Calculated properties

crystal & symmetry & theory & remark & r2SCAN electron mean free path at room temperature [nm] \\
\hline
LiCu & R-3m & phonons alone in r²SCAN, at 300 K & - & 10.4 \\
CsK8Br & R3m & phonons alone in r²SCAN, at 300 K & relaxed again to a volume 9% larger than its try's & 38.4 \\
Sc2IrZn & Fm-3m & phonons alone in r²SCAN, at 300 K & - & 7.0 \\
InPt$_{5}$As & P4/mmm, no. 123 & phonons alone in r²SCAN, at 300 K & - & 32.0 \\